Simulation summary

We ran MACE-MPA-0 (machine-learned potential) on Ag₂TaSbO₆ (R3̄, #148) (remark: doubtful: the cell and its end members may not have kept one structure) and found that its alloy formation enthalpy from the R3̄c parent compounds AgTaO₃ and AgSbO₃ is -6.339 meV atom⁻¹.